DFT results

[r2SCAN with HSE06's shift] amorphous Ga57In43 oxide (remark: a learned potential made the glass): optical constant n at 633 nm = 2.004
[r2SCAN with HSE06's shift] amorphous Ga71Mg29 oxide (remark: a learned potential made the glass): optical constant n at 633 nm = 1.822
[r2SCAN with HSE06's shift] glassy 73.9In₂O₃·26.1SiO₂ (remark: a learned potential made the glass): optical constant n at 633 nm = 2.015
[r2SCAN with HSE06's shift] glassy 77.7SnO₂-10.9Al₂O₃-8ZnO-3.4Ga₂O₃ (mol%) (remark: a learned potential made the glass): optical constant n at 633 nm = 1.989
[r2SCAN with HSE06's shift] glassy B₄₅C₄₀N₁₅ (ρ = 2.790 g/cm³) (remark: a learned potential made the glass; this method failed a lab check: refractive index): optical constant n at 633 nm = 2.930
[r2SCAN with HSE06's shift] amorphous Zn61In39 oxide (remark: a learned potential made the glass): optical constant n at 633 nm = 2.184
[r2SCAN with HSE06's shift] glassy 76.5ZnO-23.5Ga₂O₃ (mol%) (remark: a learned potential made the glass): optical constant n at 633 nm = 1.965
[r2SCAN with HSE06's shift] glassy Si₂₉C₃₈H₃₃ (ρ = 2.379 g/cm³) (remark: a learned potential made the glass; this method failed a lab check: refractive index): optical constant n at 633 nm = 2.340